{"formula": "Fe2ZnC", "sg": "R3m", "xc": "r2SCAN", "small-sphere absorption in water over the 400–700 nm range [μm²/μm³]": 15, "small-sphere absorption in water over the 700–1350 nm range [μm²/μm³]": 4.0}
{"formula": "Sc8Co2Ru", "sg": "C2/m", "xc": "r2SCAN", "ρλ figure of merit along the worst transport axis [×10⁻¹⁶ Ω m²]": 44.0}
{"formula": "La2Pd3InGe4", "sg": "P-4m2", "xc": "r2SCAN", "dip position in the reflection spectrum [nm]": 660, "reflectance at the local minimum of the reflection spectrum [%]": 47}
{"formula": "Ba3LaLuS6", "sg": "R-3c", "xc": "r²SCAN+rVV10", "per-atom electron population of the occupied Lu(4f) states": 14, "mean energy of the filled lutetium 4f states measured from the valence band edge [eV]": -3.26, "per-atom electron population of the occupied S(3p) states": 5.1, "mean energy of the filled sulfur 3p states measured from the valence band edge [eV]": -1.36}
{"formula": "MgNiCu", "sg": "Imma", "xc": "r2SCAN", "size of the Ni NMR quadrupolar coupling CQ [MHz]": 18.6, "Ni NQR frequency ν_NQR (highest line) [MHz]": 9.32, "Vzz at the Cu nucleus [×10²¹ V/m²]": -6.35, "Cu quadrupolar asymmetry parameter ηQ": 0.08, "size of the Cu NMR quadrupolar coupling CQ [MHz]": 33.8, "Cu NQR frequency ν_NQR (highest line) [MHz]": 16.9}
{"formula": "La6Ge2SbSe3", "sg": "C2/m", "xc": "r²SCAN+rVV10", "Re εr at 633 nm wavelength": 6.3, "Im(ε) at 633 nm": 7.2}
{"formula": "V6WRe", "sg": "P4/mmm", "xc": "r2SCAN", "Fermi-level density of states g(EF) in the presence of SOC [per eV per atom]": 1.11}
{"formula": "Sc6SbP3S2", "sg": "C2/m", "xc": "r2SCAN", "volume [Å3/atom]": 19.6}
{"formula": "La2Au2Zn3", "sg": "C2/m", "xc": "r2SCAN", "formation energy [eV/atom]": -0.60}
{"formula": "MgPdGa4", "sg": "Cmcm", "xc": "r2SCAN", "Re εr at 633 nm wavelength": -14, "Im(ε) at 633 nm": 37}
{"formula": "Ni5Te4", "sg": "I4/m", "xc": "r2SCAN", "magnetic moment [Bohr magnetons per atom]": 0.00}
{"formula": "ZrTiCo2", "sg": "Cmcm", "xc": "r2SCAN", "average imaginary part of the interband relative permittivity (800–2500 nm)": 19}
{"formula": "MnFe2P", "sg": "I-4", "xc": "r2SCAN", "magnetic moment [Bohr magnetons per atom]": 1.92}
{"formula": "Ca4RhAu2", "sg": "R-3m", "xc": "r2SCAN", "bulk modulus [GPa]": 47}
{"formula": "La6CoRh2", "sg": "P21/c", "xc": "r2SCAN", "per-atom electron population of the occupied Rh(4d) states": 8.3, "band center ε_4d − EF of occupied Rh states [eV]": -2.57}
{"formula": "Zr5Pb3Se", "sg": "P63/mcm", "xc": "r2SCAN", "Fermi-level density of states g(EF) in the presence of SOC [per eV per atom]": 0.36}